## Si(100)-(2×1) passivated with one Cl per dimer atom (two per dimer), etch step (*O)2(*SiCl)SiCl + HCl(g) → (*O)2SiCl2 + *SiHCl (HCl breaking the Si-Si dimer bond; O inserted in two of its back bonds), 1.18 nm² cell
HSE06-D3(BJ)//r2SCAN+rVV10 results
remark: not checked against measurements
initial-state adsorption energy E_ads (negative values indicate binding): -0.15 eV
reaction energy from the separated reactants to the product: -0.64 eV

## amorphous HfO2 surface with 6.7 OH nm⁻², etch step *Hf + *OH + HBr(g) → *Hf-Br + H2O(g) (HBr turning OH into H2O), 1.19 nm² cell
rev-vdW-DF2//r2SCAN+rVV10 results
remark: not checked against measurements; one patch of a glass that a learned potential made
initial-state adsorption energy E_ads (negative values indicate binding): -0.45 eV
reaction energy at infinite separation of both reactants and products: -0.54 eV
most favorable ΔE_r among the sites examined, with reactants and products both at infinite separation: -0.67 eV
ΔE from separated reactants to adsorbed products, prior to desorption: -1.06 eV
energy to desorb the gaseous product: 0.53 eV

## α-cristobalite SiO2(101) terminated by 4.9 non-geminal single silanol groups per nm², reaction O-Sn(NMe2)3* + NH3 → O-Sn(NH2)(NMe2)2* + HNMe2 (co-reactant's ligand exchange; following O-H* + Sn(NMe2)4 → O-Sn(NMe2)3* + HNMe2; the grafted Sn is bonded to one O of the surface), 1.63 nm² cell
HSE06-D3(BJ)//r2SCAN+rVV10 results
remark: not checked against measurements
binding energy before reaction (negative if bound): -0.74 eV
E_rxn (separated products vs. separated reactants): 0.01 eV
energy change from the separated reactants to the separated products, at the energetically preferred site found: -0.07 eV
energy of the adsorbed products relative to the separated reactants, before desorption: -0.74 eV
desorption energy of the volatile product: 0.75 eV

## pristine anatase TiO2(101), etch step *TiCl3 + HCl(g) → *TiCl3-Cl + H (on 1 O) (HCl splitting its H-Cl bond; once the site has reacted with 3 HCl), 1.16 nm² cell
HSE06-D3(BJ)//r2SCAN+rVV10 results
remark: not checked against measurements
initial-state adsorption energy E_ads (negative values indicate binding): -0.76 eV